Computed values

compound	case	theory	remark	decrease in IR intensity per cell (single-line equivalent, matched by peak height) [km/mol]
SiO2(101) (α-cristobalite, 4.9 single silanols/nm²)	loss peak (mostly the O-H stretch of OH bonded to Y) in the infrared difference spectrum (after less before, reacting groups only, field normal to the surface, 20 cm-1 line width) of the step Y-O-H* + HfCl4 → Y-O-HfCl3* + HCl (earlier: YCp3 binds at O-H and loses Cp as CpH, then H2O replaces the grafted group's Cp with OH, releasing CpH (twice)), A_cell = 1.6 nm²	r2SCAN+rVV10	not checked against measurements; one OH had gained or lost an atom beforehand, which the equation doesn't show; noisy force constants; the product may have lower forms	72
a-InGaZnO4 terminated by OH at an areal density of 6.9 nm⁻²	loss peak (mostly the O-H stretch of weakly hydrogen-bonded OH bonded to Ga and W) in the infrared difference spectrum (after less before, reacting groups only, field normal to the surface, 20 cm-1 line width) of the step O-WF5* + H2O → O-WF4(OH)* + HF (earlier: WF6 binds at O-H and loses F as HF), A_cell = 1.2 nm²	r2SCAN+rVV10	not checked against measurements; one small patch, and a learned potential made the glass; the product may have lower forms	45
β-Si3N4(0001) with 6.0 NH2 and 6.0 NH per nm²	loss peak (mostly the bend of NH bonded to two Si) in the infrared difference spectrum (after less before, reacting groups only, field normal to the surface, 20 cm-1 line width) of the step Ru(chd)(CO)3 → Ru(chd)(CO)2* + CO (chd = 1,3-cyclohexadiene), 1.5 nm² cell	r2SCAN+rVV10	not checked against measurements; the product may have lower forms	24
otherwise H-covered Si(110)	loss peak (mostly the Si-H stretch of SiH bonded to three Si) in the infrared difference spectrum (after less before, reacting groups only, field normal to the surface, 20 cm-1 line width) of the step H2O(g) → OH* + H* (at two bonded surface atoms (bare Si and bare Si)), 1.3 nm² cell	r2SCAN+rVV10	not checked against measurements; the product may have lower forms	2.3